First-principles data

Within LAK with a full core hole on r2SCAN geometries, an O atom (of a hydroxyl; neighbours Zn at 2.03 Å (which has 4 O), Zn at 2.07 Å (5 O), In at 2.35 Å (6 O); H at 0.970 Å; 0.97 Å from the defect) at interstitial H (charge +1; as a hydroxyl; nearest metals In at 2.5 Å, Zn at 2.5 Å, Zn at 2.5 Å, Ga at 2.8 Å and Zn at 3.1 Å) in a-InGaZnO₄ (smeared by 1 eV, energy axis anchored to the peak position measured for ZnO) (remark: such values missed their lab check; a learned potential made the glass) is found to have an onset of the O K-edge absorption (where the cross-section reaches 0.25 Mb) of 533.56 eV, a centroid of the O K-edge absorption (over 528 to 548 eV) of 538.92 eV, a peak energy of the O K-edge absorption (1st of 2 peaks) of 536.1 eV and a peak energy of the O K-edge absorption (2nd of 2 peaks) of 540.3 eV.